1. diamond cubic Si (space group Fd-3m), S on Si's site next to interstitial C, charge +1, spin 1/2, about Cs symmetry, nucleus: S with 1 C at 1.74 Å and 2 Si at 2.26 Å, part of the defect, 1.74 Å from the atom with the most spin: PBEsol on HSE06 geometries (remark: another electronic state than HSE06's; the isotropic part lacks core polarization) A_iso(³³S) -0.83 MHz, ³³S anisotropic hf interaction constant b (A_parallel = a_iso + 2b) -0.16 MHz